| Formula | Space group | Functional | Reflectance (450 nm) [%] | Reflectance (550 nm) [%] | Reflectance (633 nm) [%] | Reflectance (650 nm) [%] |
|---|---|---|---|---|---|---|
| palladium bismuth telluride (Pd5BiTe) | #123 | r2SCAN | 42 | 50 | 57 | 58 |